DFT-PBEsol run on Mn4Ir2Co4NiPdGa4 (I-42m, tetragonal) finished: ΔEf = -0.27 eV per atom
hybrid DFT (HSE06) run on Rb2Na2Pb4SbAs3 (Cm, monoclinic) finished: ΔEf = -0.33 eV per atom
DFT (LDA) run on Cu4ZnCdGe2S2Se6 (Cm, monoclinic) (remark: doubtful: it includes the strain energy of another functional's geometry) finished: ΔEf = -0.35 eV per atom
DFT (r2SCAN) run on CaNi4Ge6 (I-42m, tetragonal) finished: ΔEf = -0.25 eV per atom